Computed values

Crystal, Space group, Case, Functional, Remark, Mean electron mass [electron masses], experimental value
rutile titanium dioxide, P42/mnm, pressurized to 4.5 GPa, RPBE+U, doubtful, 0.92, "TiO2 (anatase, I41/amd) at ambient pressure: electron mass 1 m_e (approximate)"
Ba3Ti2SnO9, P4/mmm, at 12 GPa, GGA-PBE, -, 0.63, -